Calculated properties

When Sc-O bond breaking by HCl(aq) in Sc2O3 modeled as a ScCl2(H2O)-OSc(OH)2(H2O) cluster (route starting with metal binding of the new group, in 1 M pre-associated etchant with 3 extra explicit solvent waters) is calculated with ωB97M-V/SMD//B3LYP-D4 (remark: this method missed its lab check; the metal has fewer neighbors than in many solids, so may react far more easily than its film; the metal may hold too few waters; ωB97M-V's barriers on metals are below measured ones; forms with a further bridge, which can be much lower, were left out), the gas-phase electronic contribution to the activation free energy at 25 °C is -1.1 kJ mol⁻¹, the implicit solvation contribution to the free energy barrier at 25 °C is 65.5 kJ mol⁻¹, the contribution of the zero-point energy change to the free energy of activation at 25 °C is -2.8 kJ mol⁻¹, the thermal correction to ΔH‡ at 25 °C (ZPE not included) is -1.9 kJ mol⁻¹ and the -TΔS term in the Gibbs free energy barrier at 25 °C is 2.4 kJ mol⁻¹. We ran ωB97M-V/SMD//B3LYP-D4 on the aqueous cleavage of the Si-Si bond of SiHF2-SiH3 (a cluster model of silicon) by NH2O⁻ (3 further explicit waters, etchant at 1 mol/L, associative path) (remark: this method missed its lab check) and found that its gas-phase electronic contribution to the activation free energy at 25 °C is 69.8 kJ mol⁻¹, its implicit solvation contribution to the free energy barrier at 25 °C is -30.1 kJ mol⁻¹, its contribution of the zero-point energy change to the free energy of activation at 25 °C is 2.7 kJ mol⁻¹, its thermal correction to ΔH‡ at 25 °C (ZPE not included) is -4.0 kJ mol⁻¹ and its -TΔS term in the Gibbs free energy barrier at 25 °C is 10.4 kJ mol⁻¹. When the aqueous cleavage of the Si-O bond of Si(CH=CH2)(CH3)2-OSiH3 (a cluster model of a silylated oxide or low-k film) by HF2⁻ (3 extra explicit H2O, [etchant] = 1 M, associative pathway) is calculated with ωB97M-V/SMD//B3LYP-D4 (remark: this method missed its lab check), the gas-phase electronic contribution to the activation free energy at 25 °C is -21.5 kJ mol⁻¹, the implicit solvation contribution to the free energy barrier at 25 °C is 37.5 kJ mol⁻¹, the contribution of the zero-point energy change to the free energy of activation at 25 °C is 5.9 kJ mol⁻¹, the thermal correction to ΔH‡ at 25 °C (ZPE not included) is 0.4 kJ mol⁻¹ and the -TΔS term in the Gibbs free energy barrier at 25 °C is 53.1 kJ mol⁻¹. We ran ωB97M-V/SMD//B3LYP-D4 on cleavage of the Si-N bond of Si(OH)3-N(SiH3)2, a cluster model of Si3N4, by ethanoic acid in aqueous solution (3 extra explicit H2O, [etchant] = 1 M, associative pathway) (remark: this method missed its lab check; ωB97M-V's Si-N barriers are far below those from measured etch rates) and found that its gas-phase electronic contribution to the activation free energy at 25 °C is 5.2 kJ mol⁻¹, its implicit solvation contribution to the free energy barrier at 25 °C is 12.9 kJ mol⁻¹, its contribution of the zero-point energy change to the free energy of activation at 25 °C is 6.0 kJ mol⁻¹, its thermal correction to ΔH‡ at 25 °C (ZPE not included) is -2.0 kJ mol⁻¹ and its -TΔS term in the Gibbs free energy barrier at 25 °C is 58.4 kJ mol⁻¹.